formula & system & method & Ge–I interatomic distance (central atom to ligand) [Å] & I-Ge-I bond angle [degrees] \\
\hline
gaseous GeI3⁺ & singlet, cation of: triiodogermyl radical & ωB97X-D3(BJ) & 2.388 & 120 \\